DFT results

amorphous Ta2O5, reaction Ta-O + CH3OH → Ta-OCH3 + H-O of one molecule with one Ta-O bond, at one 2.03 Å bond picked as typical, with the attacked Ta bonded to 6 O, and the leaving O to 3 Ta at angles of 130° and 135° to the bond, in the product; r2SCAN+rVV10 (remark: a learned potential made the glass; other bonds change too; the attacked bond doesn't fully break); r(Ta_attacked–O_leaving) 2.41 Å; internuclear distance r between the attacked tantalum and the oxygen of the attacking molecule 2.09 Å; interatomic distance between the reacting molecule's O and the migrating H 2.67 Å; distance between the leaving-group oxygen and the transferring hydrogen 0.99 Å